First-principles data

## freestanding (110)-oriented tetragonal ZrO₂ (P42/nmc) thin film with a thickness of 8 cation layers, indexed on a 3.6 × 3.6 × 5.2 Å cell, with 2 × (O replaced by 2 F) on each face per 26 Å² cell
HSE06 on r²SCAN+rVV10 geometries results
remark: not checked against measurements
energy of the uncleaved crystal above the bulk monoclinic phase (space group P21/c): 95.3 meV per cation